PBE+D3 run on Ga2NAs in P3m1, #156 finished: near-Fermi-level density of states (DOS, window half-width ≈ 0.2 eV) = 0.138 states/eV per atom
r2SCAN run on IrCoAgAl in F-43m, #216 finished: near-Fermi-level density of states (DOS, window half-width ≈ 0.2 eV) = 0.501 states/eV per atom, mean Fermi speed = 5.640 10⁵ m/s, degree of spin polarisation around E_F = -36.56 %, maximum spin magnetic moment on a single atom = 1.719 Bohr magnetons